Computed values

## FePtB2 [Imma], on the lattice of FeNiB2
DFT (PBE) results
electronic DOS in a window of about ±0.2 eV centered on the Fermi energy: 0.488 states/eV per atom
spin polarization near the Fermi level: -35.18 %
largest single-site spin moment (m_max): 0.519 μ_B

## TiMoC2 [R-3m]
LAK results
electronic DOS in a window of about ±0.2 eV centered on the Fermi energy: 0.309 states/eV per atom
avg. Fermi velocity vF: 5.571 10⁵ m/s

## Sr2TiTaO6 [P4/mmm]
DFT (PBE) results
electronic DOS in a window of about ±0.2 eV centered on the Fermi energy: 0.212 states/eV per atom

## VTiSi2 [Cmmm]
PW91 results
electronic DOS in a window of about ±0.2 eV centered on the Fermi energy: 0.655 states/eV per atom

## SnMoO4 [Cmmm], biaxially strained by +1.5% in the (001) plane, cell otherwise fixed
DFT (PBE) results
electronic DOS in a window of about ±0.2 eV centered on the Fermi energy: 0.312 states/eV per atom
spin polarization near the Fermi level: 85.42 %
largest single-site spin moment (m_max): 1.680 μ_B
⟨σ∥⟩ (tension positive): 5.292 GPa

## RuNiGe4 [R-3m], biaxial ε∥ = -1%, (10-10) plane
DFT (PBEsol) results
electronic DOS in a window of about ±0.2 eV centered on the Fermi energy: 0.476 states/eV per atom
strain energy: 1.601 meV/atom
⟨σ∥⟩ (tension positive): -1.357 GPa

## MnNiP [P-62m], biaxial ε∥ = -1.6%, (0001) plane
PBE+rVV10L results
electronic DOS in a window of about ±0.2 eV centered on the Fermi energy: 0.564 states/eV per atom
spin polarization near the Fermi level: -54.13 %
largest single-site spin moment (m_max): 2.367 μ_B

## WTiS3Te [P3m1]
DFT-LDA results
electronic DOS in a window of about ±0.2 eV centered on the Fermi energy: 0.343 states/eV per atom
largest single-site spin moment (m_max): 0.001 μ_B

## GaAlNP [Pmm2], uniaxial ε_[100] = +1.5%, ε⊥ = 0
DFT (PBEsol) results
remark: doubtful
electronic DOS in a window of about ±0.2 eV centered on the Fermi energy: 0.041 states/eV per atom

## CaTi2SnS6 [P4/mmm]
DFT (PBE) results
remark: doubtful
electronic DOS in a window of about ±0.2 eV centered on the Fermi energy: 0.254 states/eV per atom

## Ni3Cu3Sn2 [Amm2], biaxial ε∥ = +2.4%, (001) plane
DFT (PBE) results
electronic DOS in a window of about ±0.2 eV centered on the Fermi energy: 0.540 states/eV per atom

## PdNiGe2 [Pmn21], -1% uniaxial strain parallel to [001]
LAK results
electronic DOS in a window of about ±0.2 eV centered on the Fermi energy: 0.274 states/eV per atom

## ZrS [P4/nmm], +2% biaxial strain in the (100) plane, other dimensions held
DFT (PBEsol) results
electronic DOS in a window of about ±0.2 eV centered on the Fermi energy: 0.612 states/eV per atom
avg. Fermi velocity vF: 5.512 10⁵ m/s
strain energy: 11.76 meV/atom
⟨σ∥⟩ (tension positive): 5.066 GPa

## rhombohedral lithium nickel oxide, biaxial ε∥ = +1.6%, (0001) plane
WC results
electronic DOS in a window of about ±0.2 eV centered on the Fermi energy: 0.586 states/eV per atom
avg. Fermi velocity vF: 1.586 10⁵ m/s
spin polarization near the Fermi level: 99.96 %
largest single-site spin moment (m_max): 0.768 μ_B

## Au2Ag [P63/mmc]
DFT (PBEsol) results
electronic DOS in a window of about ±0.2 eV centered on the Fermi energy: 0.254 states/eV per atom

## Cu2ZrSb2 [P-3m1]
DFT-LDA results
electronic DOS in a window of about ±0.2 eV centered on the Fermi energy: 0.371 states/eV per atom

## ZrTiNbN3 [Imm2], +0.8% biaxial strain in the (001) plane
DFT (PBE) results
electronic DOS in a window of about ±0.2 eV centered on the Fermi energy: 0.415 states/eV per atom
strain energy: 2.017 meV/atom
⟨σ∥⟩ (tension positive): 3.826 GPa

## YOs3Pb2 [P6/mmm], at 3 GPa
DFT (r2SCAN) results
electronic DOS in a window of about ±0.2 eV centered on the Fermi energy: 1.208 states/eV per atom

## MoNbS2Se2 [P-6m2]
PBE+D3(BJ) results
electronic DOS in a window of about ±0.2 eV centered on the Fermi energy: 0.469 states/eV per atom

## TiWN [P31m], -1.2% biaxial strain in the (0001) plane
DFT (PBE) results
electronic DOS in a window of about ±0.2 eV centered on the Fermi energy: 0.412 states/eV per atom
strain energy: 5.549 meV/atom
⟨σ∥⟩ (tension positive): -5.809 GPa

## PdTaNbS6, 2D form, uniaxial strain εxx = +1.5%, x ∥ shortest lattice vector
DFT (PBEsol) results
electronic DOS in a window of about ±0.2 eV centered on the Fermi energy: 0.150 states/eV per atom
strain energy: 2.341 meV/atom
σ2D (uniaxial, tensile positive): 1.567 N/m

## CoAuInBi [Pmn21], shear strain of +1.5% between the [001] and [010] directions
DFT (r2SCAN) results
electronic DOS in a window of about ±0.2 eV centered on the Fermi energy: 0.550 states/eV per atom
strain energy: 0.479 meV/atom
τ: 0.508 GPa

## In2PBi [P3m1]
SCAN results
electronic DOS in a window of about ±0.2 eV centered on the Fermi energy: 0.123 states/eV per atom

## β1-trinickel silicide, biaxial ε∥ = +1.2%, (111) plane
DFT (r2SCAN) results
remark: doubtful
electronic DOS in a window of about ±0.2 eV centered on the Fermi energy: 0.430 states/eV per atom